Calculated properties

formula; case; theory; remark; static dielectric constant perpendicular to c at fixed strain; ε_33^S (static)
wurtzite-structure GaN with 33.3% of its cation sites occupied by Sc; (0001) epitaxial film, -2% biaxial strain, alloy modeled by one Ga32Sc16N48 SQS; GGA-PBEsol; not checked against measurements; 10.94; 12.74
wurtzite AlN with 8.33% Zn and 8.33% Ti on the cation sublattice; (0001) epitaxial film, +2% biaxial strain, alloy modeled by one Al40Zn4Ti4N48 SQS; r2SCAN meta-GGA; not checked against measurements; 9.20; 12.34
wurtzite-structure Al0.67Sc0.33N with 8.33% of its cation sites occupied by Y; (0001) epitaxial film, -1% biaxial strain, alloy modeled by one Al28Sc16Y4N48 SQS; r²SCAN+rVV10; not checked against measurements; 10.01; 13.26
wurtzite AlN with O on 6.25% of the anion sites and compensating vacancies on 2.08% of the cation sites; (0001) film at -1% biaxial strain, Al47N45O3 cell; GGA-PBEsol; not checked against measurements; 7.90; 9.63
wurtzite-structure GaN with 16.7% of its cation sites occupied by Gd; (0001) epitaxial film, +1% biaxial strain, alloy modeled by one Ga40Gd8N48 SQS; DFT-LDA; not checked against measurements; 11.30; 13.30
wurtzite GaN with Mg on 16.7% of the cation sites and Zr on 16.7% of the cation sites; (0001) film at -2% biaxial strain, one quasi-random Ga32Mg8Zr8N48 cell; r2SCAN meta-GGA; not checked against measurements; 10.43; 12.44
wurtzite-structure GaN with 25% of its cation sites occupied by Sc; (0001) epitaxial film, 0% biaxial strain, alloy modeled by one Ga36Sc12N48 SQS; GGA-PBEsol; not checked against measurements; 10.98; 13.21
wurtzite GaN with 4.17% Ca and 4.17% Ti on the cation sublattice; stress-free, Ga44Ca2Ti2N48 SQS supercell, one configuration; GGA-PBEsol; not checked against measurements; 10.65; 11.95
silicon-doped wurtzite GaN (6.25% of the cation sites) with 2.08% compensating cation vacancies; stress-free, Ga44Si3N48 SQS supercell, one configuration; r2SCAN meta-GGA; not checked against measurements; 9.71; 10.64
wurtzite AlN with 4.17% Ca and 4.17% Zr on the cation sublattice; stress-free, Al44Ca2Zr2N48 SQS supercell, one configuration; r²SCAN+rVV10; -; 8.32; 10.30
wurtzite GaN with In on 16.7% of the cation sites; (0001) film at -2% biaxial strain, one quasi-random Ga40In8N48 cell; r²SCAN+rVV10; not checked against measurements; 9.59; 10.92
hafnium-doped wurtzite AlN (6.25% of the cation sites) with 2.08% compensating cation vacancies; (0001) epitaxial film, +1% biaxial strain, alloy modeled by one Al44Hf3N48 SQS; DFT-LDA; not checked against measurements; 8.73; 10.82
wurtzite-structure AlN with 16.7% of its cation sites occupied by B; (0001) epitaxial film, +2% biaxial strain, alloy modeled by one Al40B8N48 SQS; r2SCAN meta-GGA; not checked against measurements; 11.06; 10.30
wurtzite-structure GaN with 41.7% of its cation sites occupied by Sc; (0001) epitaxial film, -3% biaxial strain, alloy modeled by one Ga28Sc20N48 SQS; DFT-LDA; not checked against measurements; 10.87; 12.40
wurtzite Al0.75Sc0.25N with Hf on 4.17% of the cation sites and C on 4.17% of the anion sites; stress-free, one quasi-random Al34Sc12Hf2C2N46 cell; r²SCAN+rVV10; -; 9.35; 13.63
wurtzite-structure Al0.83Sc0.17N with 2.08% of its cation sites occupied by In; stress-free, Al39Sc8InN48 SQS supercell, one configuration; HSE06 hybrid DFT; -; 8.58; 10.77